When Rb3PaPu2S6 (C2/m) is calculated with hybrid DFT (HSE06), the calculated energy band gap is 0.42 eV.

When UCoCsS₃ (Cmcm, orthorhombic) is calculated with r2SCAN+rVV10, the electric field gradient asymmetry η at the cesium nucleus is 0.64 and the electric field gradient asymmetry η at the cobalt nucleus is 0.05.

We ran r2SCAN+rVV10 shifted to the HSE06 gap on PuNpRb₂Se₄ (P2/m, monoclinic) and found that its optical absorption coefficient for vertical transitions at a wavelength of 589 nm is 13 per μm.

When a neutral Ru monovacancy in RuGaO₄ (P2₁/c, monoclinic) (Ru-rich) is calculated with DFT (r2SCAN) (remark: ends as Ga on Ru's site, 4.6 Å from a vacancy of Ga), the formation enthalpy is 6.82 eV.

We ran DFT (r2SCAN) on IrGdSi (Pnma, orthorhombic) and found that its electric field gradient V_zz at Ir is -12.7 ×10²¹ V/m² and its electric field gradient asymmetry η at the iridium nucleus is 0.96.

We ran DFT (r2SCAN) on TaSrBa₂O₆ (C2/m, monoclinic) and found that its spin-wave stiffness is 646 meV Å² and its micromagnetic exchange stiffness is 1.6 pJ/m.

We ran hybrid DFT (HSE06) on an In monovacancy in ordered In₀.₂Al₀.₈Sb (Imm2, orthorhombic) and found that its trap level E_t − E_v (-/2-) is 0.57 eV.

When a Nb monovacancy in NbSbO₄ (Pna2₁, orthorhombic) (in the growth that favours it most) is calculated with r2SCAN with HSE06 band edges, the E_form at the VBM (q = +3) is 3.83 eV and the E_form at the VBM (q = -5) is 13.48 eV.

We ran r2SCAN with HSE06 band edges on V on Mo's site in Ag6Mo10O33 (P-1) (site 2i at 0.18 -0.0 0.68, in equilibrium with the phases into which the crystal would decompose) (remark: further charges may be stable) and found that its E_form at the VBM (q = -1) is 2.23 eV.

We ran GW (G0W0 from r2SCAN) on lanthanum oxyselenide (P3̄m1, trigonal) and found that its calculated energy band gap is 3.82 eV.

When AlIrRuY₂ (Imm2, orthorhombic) is calculated with DFT (r2SCAN), the electric field gradient V_zz at Ir is -41.2 ×10²¹ V/m², the electric field gradient asymmetry η at the iridium nucleus is 0.45, the size of the Ir NMR quadrupolar coupling C_Q is 813 MHz and the frequency of the uppermost Ir NQR line is 420 MHz.

When K3NdBi2Se6 (C2/m) is calculated with hybrid DFT (HSE06) (remark: 4f levels left out), the calculated E_g (with SOC) is 2.00 eV and the calculated SOC-corrected minimum direct gap is 2.08 eV.